Calculated properties

Crystal & Symmetry & Case & Method & Remark & Magnetic moment [μB per atom] & expt. \\
\hline
ScAgCu$_2$F$_8$ & I-4, no. 82 & +3.6% biaxial strain in the (001) plane & LDA+U & - & 0.17 & - \\
Co$_5$Al & P-62m, no. 189 & -1% biaxial strain in the (0001) plane & DFT-PBEsol & - & 1.09 & - \\
MnPt4Zn3 & Pmmm & - & BEEF-vdW & - & 0.57 & - \\
FeMn$_5$ & P4/mmm, no. 123 & on the lattice of FeNi5 & DFT-r2SCAN & doubtful: the cells may be in different spin or electronic states, so their differences needn't come from the stated change & 1.68 & - \\
KAgMnCl6 & P312 & - & HISS & - & 0.33 & - \\
CoPd$_7$ & Fm-3m, no. 225 & - & HSE12 & doubtful & 0.61 & - \\
CsGdS$_2$ & R-3m, no. 166 & - & DFT-PBEsol & - & 1.75 & - \\
MnNi$_2$Al & P4/mmm, no. 123 & - & DFT-PBEsol & - & 1.05 & - \\
Nb$_6$MoCo$_5$ & Immm, no. 71 & - & DFT-PBEsol & - & 0.64 & - \\
HfV$_2$SSe$_5$ & P3m1, no. 156 & - & rev-vdW-DF2 & - & 0.22 & - \\
Nb$_2$CoAl$_4$ & Cm, no. 8 & spins alternating (010) planes & DFT-HSE06 & - & 0.00 & - \\
vanadium(IV) oxide(R) & - & +1.5% shear strain between [001] and [100] & PBEsol+U & - & 0.33 & - \\
FePd$_4$Ni$_4$ & C2/m, no. 12 & -1% biaxial strain in the (100) plane & DFT-HSE06 & - & 0.92 & - \\
Co3Ni2 & P4/mmm & +1.5% biaxial strain in the (110) plane & DFT-PBEsol & - & 1.26 & unstrained Co0.6Ni0.4 (alloy, Fm-3m): saturation moment per atom 1.33 μB \\
Mn$_2$Ir$_2$Co$_2$GaSi & P-4m2, no. 115 & +1.5% biaxial strain in the (001) plane & DFT-r2SCAN & - & 1.14 & - \\
Sr3V2Se7 & I4/mmm & at 4.5 GPa & DFT-r2SCAN & - & 0.19 & - \\
WIr$_2$Co & Amm2, no. 38 & - & DFT-PBEsol & - & 0.11 & - \\
RhCo4 & I4/m & - & DFT (LDA) & - & 1.47 & - \\
Fe$_4$Co$_2$PdNi & P4mm, no. 99 & at 4 GPa & DFT-PBEsol & - & 1.90 & - \\
BaTaCoO6 & P312 & on the lattice of BaTaRhO6 & DFT-PBEsol & - & 0.22 & - \\
MgCoAu$_2$B & P4/mmm, no. 123 & - & PBEsol+SOC & - & 0.20 & - \\
Ta$_2$Ru$_7$Co & P3m1, no. 156 & - & HSEsol & - & 0.21 & - \\
PtPd2Ni6 & C2/m & on the lattice of PtPd2Cu6 & DFT-r2SCAN & - & 0.68 & - \\
Nb$_2$MoVS$_8$ & Pmm2, no. 25 & - & r2SCAN+D3(BJ) & - & 0.19 & - \\